crystal & symmetry & functional & remark & alloy formation enthalpy from the P4/mmm parent compounds Ba$_{4}$MgIn and Ba$_{4}$MgSn [meV per atom] \\
\hline
SnInMg$_{2}$Ba$_{8}$ & I4/mmm & BLYP & doubtful: it includes the strain energy of another functional's geometry & -2.996 \\